zinc-blende germanium carbide by GFN1-xTB (tight binding) -> Debye temperature from elastic constants 623.0 K
monoclinic ordered Bi2S2.5Se0.5 (C2/m, #12) by PBEsol -> Debye temperature from elastic constants 174.9 K
trigonal Mg4BC (P3m1, #156) by r²SCAN -> Debye temperature from elastic constants 618.8 K
orthorhombic Rb2VCl3F (Immm, #71) by PBEsol (remark: not the ground state) -> Debye temperature from elastic constants 227.7 K
tetragonal Cu2MnSiS4 (I-42m, #121) by r²SCAN -> Debye temperature from elastic constants 361.1 K
monoclinic CaRuPb2O6 (P21/c, #14) by SevenNet-l3i5 (machine-learned potential) -> Debye temperature from elastic constants 293.1 K
cubic ordered Ca3Si0.5Ge0.5O (Fm-3m, #225) by BEEF-vdW -> Debye temperature from elastic constants 484.6 K
Y3CuO (Cmcm) by PBEsol -> Debye temperature from elastic constants 331.0 K